Crystal, Symmetry, System, Method, Remark, Result
beta-Ga2O3, C2/m, "Zn on Ga's site next to interstitial Li, in its lowest form at each charge", HSE, the supercell may bias an open shell's anisotropy; not checked against measurements, "minimum principal component of the elastic dipole tensor, charge state +2, Fermi level at the valence band maximum (positive for expansion) 9.1 eV; intermediate principal component of the defect elastic dipole in charge state +2, Fermi energy at the valence-band maximum, positive for a defect that expands the host 9.2 eV; P_max(q = +2, EF = E_VBM), largest eigenvalue of the elastic dipole tensor (positive = expansion) 21.5 eV"
monoclinic HfO2, P21/c, "Y on Hf's site next to interstitial H, in its lowest form at each charge", DD-r2SCAN, the pair may not be bound; not checked against measurements, "minimum principal component of the elastic dipole tensor, charge state -2, Fermi level at the valence band maximum (positive for expansion) 8.6 eV; intermediate principal component of the defect elastic dipole in charge state -2, Fermi energy at the valence-band maximum, positive for a defect that expands the host 13.2 eV; P_max(q = -2, EF = E_VBM), largest eigenvalue of the elastic dipole tensor (positive = expansion) 20.1 eV"
wurtzite AlN, -, "Be–vacancy defect pair (Be(Al)–V(N)), in its lowest form at each charge", r²SCAN, not checked against measurements, "minimum principal component of the elastic dipole tensor, charge state +1, Fermi level at the valence band maximum (positive for expansion) -6.5 eV; intermediate principal component of the defect elastic dipole in charge state +1, Fermi energy at the valence-band maximum, positive for a defect that expands the host -1.8 eV; P_max(q = +1, EF = E_VBM), largest eigenvalue of the elastic dipole tensor (positive = expansion) 3.6 eV"
fluorite CaF₂, -, "Cd–vacancy defect pair (Cd(Ca)–V(Ca)), in the lowest form on its migration path", GGA-PBEsol, a rival form or path lies close; not checked against measurements, "minimum principal component of the elastic dipole tensor, charge state -2, Fermi level at the valence band maximum (positive for expansion) 8.8 eV; intermediate principal component of the defect elastic dipole in charge state -2, Fermi energy at the valence-band maximum, positive for a defect that expands the host 8.9 eV; P_max(q = -2, EF = E_VBM), largest eigenvalue of the elastic dipole tensor (positive = expansion) 8.9 eV"
rutile GeO2, P42/mnm, "interstitial K, in the lowest form on its migration path", HSE, not checked against measurements, "minimum principal component of the elastic dipole tensor, charge state +1, Fermi level at the valence band maximum (positive for expansion) 13.6 eV; intermediate principal component of the defect elastic dipole in charge state +1, Fermi energy at the valence-band maximum, positive for a defect that expands the host 45.9 eV; P_max(q = +1, EF = E_VBM), largest eigenvalue of the elastic dipole tensor (positive = expansion) 45.9 eV"
rutile SnO2, P42/mnm, "interstitial Be, in the lowest form on its migration path", HSE, not checked against measurements, "minimum principal component of the elastic dipole tensor, charge state +2, Fermi level at the valence band maximum (positive for expansion) 4.1 eV; intermediate principal component of the defect elastic dipole in charge state +2, Fermi energy at the valence-band maximum, positive for a defect that expands the host 4.2 eV; P_max(q = +2, EF = E_VBM), largest eigenvalue of the elastic dipole tensor (positive = expansion) 4.2 eV"
diamond-cubic Ge, Fd3̄m, "Bi–Bi defect pair (Bi(Ge)–Bi(Ge)), in its lowest form at each charge", r²SCAN, -, "algebraically smallest eigenvalue of Pij, the elastic dipole tensor, in the 0 charge state (positive if the crystal expands) 12.2 eV; intermediate eigenvalue of the elastic dipole tensor in charge state 0 (positive for lattice expansion) 16.1 eV; largest principal value of the elastic dipole tensor in charge state 0 (positive for lattice expansion) 16.1 eV"
cubic O₃Sc₂, Ia3̄, "Ca interstitial, in the lowest form on its migration path", HSE, not checked against measurements, "minimum principal component of the elastic dipole tensor, charge state +2, Fermi level at the valence band maximum (positive for expansion) 16.0 eV; intermediate principal component of the defect elastic dipole in charge state +2, Fermi energy at the valence-band maximum, positive for a defect that expands the host 16.3 eV; P_max(q = +2, EF = E_VBM), largest eigenvalue of the elastic dipole tensor (positive = expansion) 16.3 eV"